According to PBEsol on r2SCAN+rVV10 geometries, a slab model of the orthorhombic Pca21 HfO2 (001) surface (free-standing, 6 cation layers) (polar axis c, 1×2 cell, with 2 × (OH⁻ added on the positive face and H⁺ added on the negative face), doped with 1 Ta for Hf and 1 N for O per 52 Å² cell, dopants in the outermost cation layer at the polarization's positive face) (remark: the same calculation in r2SCAN+rVV10 missed its lab check; includes a lasting rearrangement of the host) has a segregation energy from the film's middle (negative if favorable) of -1.109 eV per Ta.